{"formula": "FeV₅Si₂", "sg": "P4̄m2", "xc": "r²SCAN with spin–orbit coupling", "orbital moments (spins along c, Fe) [μB]": 0.033, "orbital moments (spins along a, Fe) [μB]": 0.023}
{"formula": "Zn₃Rh₄Cr", "sg": "P4/mmm", "xc": "r²SCAN with spin–orbit coupling", "orbital moments (spins along c, Cr) [μB]": 0.007, "orbital moments (spins along a, Cr) [μB]": 0.002}
{"formula": "Ni₉MnSb₂", "sg": "P4/mmm", "xc": "r²SCAN with spin–orbit coupling", "orbital moments (spins along c, Mn) [μB]": 0.014, "orbital moments (spins along a, Mn) [μB]": 0.016}
{"formula": "AlVPt₂", "sg": "P4/mmm", "xc": "r²SCAN with spin–orbit coupling", "orbital moments (spins along c, Al) [μB]": -0.003, "orbital moments (spins along a, Al) [μB]": -0.002}
{"formula": "TlGdPo₂", "sg": "R3̄m", "xc": "r²SCAN with spin–orbit coupling", "orbital moments (spins along [0.50 1 0.44], Gd) [μB]": 0.037, "orbital moments (spins along [0.50 1 0.44], Po) [μB]": 0.003, "orbital moments (spins along a, Gd) [μB]": 0.037, "orbital moments (spins along a, Po) [μB]": 0.001}
{"formula": "Cs2NiIrO6", "sg": "P-3m1", "xc": "r²SCAN with spin–orbit coupling", "orbital moments (spins along c, Ir) [μB]": 0.039, "orbital moments (spins along c, O) [μB]": 0.017, "orbital moments (spins along a, Ir) [μB]": -0.024, "orbital moments (spins along a, O) [μB]": 0.010}
{"formula": "Rh₂NiV", "sg": "P4/mmm", "xc": "r²SCAN with spin–orbit coupling", "orbital moments (spins along c, Rh) [μB]": 0.021, "orbital moments (spins along a, Ni) [μB]": 0.033, "orbital moments (spins along a, Rh) [μB]": 0.023}
{"formula": "EuBaI₂F₂", "sg": "P4mm", "xc": "r²SCAN with spin–orbit coupling", "orbital moments (spins along c, Eu) [μB]": -0.004, "orbital moments (spins along a, Eu) [μB]": -0.001}
{"formula": "VCaSi₂O₆", "sg": "C2/c", "xc": "r²SCAN with spin–orbit coupling", "orbital moments (spins along [−0.80 0 1], V) [μB]": -0.025, "orbital moments (spins along [0.41 0 1], V) [μB]": -0.025}
{"formula": "MoInNa₂F₈", "sg": "Cmmm", "xc": "r²SCAN with spin–orbit coupling", "orbital moments (spins along b, Mo) [μB]": -0.079, "orbital moments (spins along a, Mo) [μB]": -0.075}
{"formula": "Au₅MnMg₄", "sg": "P4/mmm", "xc": "r²SCAN with spin–orbit coupling", "orbital moments (spins along c, Mn) [μB]": -0.009}
{"formula": "GaIrNiV", "sg": "I4̄m2", "xc": "r²SCAN with spin–orbit coupling", "orbital moments (spins along c, V) [μB]": 0.016, "orbital moments (spins along c, Ni) [μB]": 0.017, "orbital moments (spins along c, Ga) [μB]": -0.004, "orbital moments (spins along a, V) [μB]": 0.003, "orbital moments (spins along a, Ga) [μB]": 0.000}
{"formula": "IrRhCaO₆", "sg": "P3̄1c", "xc": "r²SCAN with spin–orbit coupling", "orbital moments (spins along [0.71 0 1], Rh) [μB]": 0.047, "orbital moments (spins along [0.71 0 1], Ir) [μB]": 0.007, "orbital moments (spins along [0.71 0 1], O) [μB]": 0.013, "orbital moments (spins along [120], Ir) [μB]": 0.042, "orbital moments (spins along [120], O) [μB]": 0.010}
{"formula": "Mn₂Zr₂C₃", "sg": "C2/m", "xc": "r²SCAN with spin–orbit coupling", "orbital moments (spins along [0.47 0 1], Mn) [μB]": 0.011, "orbital moments (spins along b, Mn) [μB]": 0.009}
{"formula": "In₂Rh₄NiSc", "sg": "P4/mmm", "xc": "r²SCAN with spin–orbit coupling", "orbital moments (spins along c, Rh) [μB]": 0.018, "orbital moments (spins along a, Rh) [μB]": 0.013}
{"formula": "NiCrSrAs₂", "sg": "I4̄m2", "xc": "r²SCAN with spin–orbit coupling", "orbital moments (spins along c, Cr) [μB]": -0.008, "orbital moments (spins along c, As) [μB]": 0.003, "orbital moments (spins along a, Cr) [μB]": 0.000, "orbital moments (spins along a, As) [μB]": 0.005}
{"formula": "CrV₂Ge", "sg": "P4₂/mmc", "xc": "r²SCAN with spin–orbit coupling", "orbital moments (spins along c, Cr) [μB]": -0.006, "orbital moments (spins along a, Cr) [μB]": -0.008}
{"formula": "AgPd₆Rh", "sg": "C2/m", "xc": "r²SCAN with spin–orbit coupling", "orbital moments (spins along b, Rh) [μB]": 0.136, "orbital moments (spins along [−0.54 0 1], Rh) [μB]": 0.125, "orbital moments (spins along [−0.54 0 1], Ag) [μB]": 0.002}
{"formula": "GdScO3", "sg": "Imma", "xc": "r²SCAN with spin–orbit coupling", "orbital moments (spins along c, Gd) [μB]": 0.015, "orbital moments (spins along a, Gd) [μB]": 0.014}
{"formula": "CrGaAsO₆", "sg": "P4₂nm", "xc": "r²SCAN with spin–orbit coupling", "orbital moments (spins along a, Cr) [μB]": -0.029}
{"formula": "AlFeMn₂", "sg": "Pmmm", "xc": "r²SCAN with spin–orbit coupling", "orbital moments (spins along a, Fe) [μB]": 0.048, "orbital moments (spins along c, Fe) [μB]": 0.043}
{"formula": "IrCo₃", "sg": "I4/mmm", "xc": "r²SCAN with spin–orbit coupling", "orbital moments (spins along c, Ir) [μB]": 0.132, "orbital moments (spins along a, Ir) [μB]": 0.136}
{"formula": "KFe(CO3)2", "sg": "R-3", "xc": "r²SCAN with spin–orbit coupling", "orbital moments (spins along [0.62 1 −0.95], Fe) [μB]": 0.016, "orbital moments (spins along [−0.01 1 0.05], Fe) [μB]": 0.015}
{"formula": "PdNiCo₂N", "sg": "P4/mmm", "xc": "r²SCAN with spin–orbit coupling", "orbital moments (spins along a, Pd) [μB]": 0.029}